DFT results

Cu (Fm3̄m, #225), adsorbed atomic B on the (111) surface, unreconstructed, B step (close-packed, triangular microfacet), vicinal (332), terrace width 11.7 Å, 1 B per 7.6 Å of step, B in a mid-terrace fcc hollow bonded to 3 terrace Cu | GGA-PBEsol (remark: not checked against measurements) | energy relative to the most stable terrace site: 0.01 eV